Computed values

VPtGa (I4mm), (110) slab, 5.9 Å slab; PBEsol; density of states within about 0.2 eV of the Fermi energy 0.776 states/eV per atom
ScZrPtPd (F-43m), (110) slab, 7.0 Å slab; HSE06; density of states within about 0.2 eV of the Fermi energy 0.410 states/eV per atom
Ti4Al5 (I4/mmm), (110) slab, 18.3 Å slab; OFR2; density of states within about 0.2 eV of the Fermi energy 0.892 states/eV per atom
Hf4NbN5 (I4/m), (001) slab, 9.0 Å slab; PBEsol; density of states within about 0.2 eV of the Fermi energy 0.394 states/eV per atom
ZnAl3 (P4/mmm), (110) surface, 4.0 Å film; rMS-RPBEl (remark: doubtful); density of states within about 0.2 eV of the Fermi energy 0.396 states/eV per atom
TiAuAl (P-6m2), (11-20) slab, 4.3 Å slab; MS-B86bl (remark: doubtful); density of states within about 0.2 eV of the Fermi energy 1.273 states/eV per atom
ZrTaCSn (P-3m1), (11-20) slab, 8.2 Å slab; HSE06; density of states within about 0.2 eV of the Fermi energy 0.348 states/eV per atom
BaO4 (C2/c); r²SCAN; density of states within about 0.2 eV of the Fermi energy 1.104 states/eV per atom
LaZrCu (Cmcm), (001) surface, 4.9 Å film; r²SCAN; density of states within about 0.2 eV of the Fermi energy 1.400 states/eV per atom
NbInS2 (P-6m2), (11-20) slab, 8.2 Å slab; HSE06; density of states within about 0.2 eV of the Fermi energy 0.325 states/eV per atom
ScZn2 (P6/mmm); TM; density of states within about 0.2 eV of the Fermi energy 0.666 states/eV per atom; average band velocity magnitude at E_F 4.945 10⁵ m/s
Au4Cu3 (I4/mmm), (100) slab, 4.4 Å slab; optPBE-vdW (remark: doubtful); density of states within about 0.2 eV of the Fermi energy 0.359 states/eV per atom